Computed values

We ran DFT (r2SCAN) on monoclinic AlInAg₆Ba₂ (space group C2/m) and found that its number of 5p electrons per barium atom in filled states is 6.0, its occupied Ba 5p band center relative to the Fermi level is -14.23 eV, its number of 4d electrons per silver atom in filled states is 9.8, its occupied Ag 4d band center relative to the Fermi level is -5.01 eV, its number of 5s electrons per indium atom in filled states is 1.5 and its occupied In 5s band center relative to the Fermi level is -5.76 eV.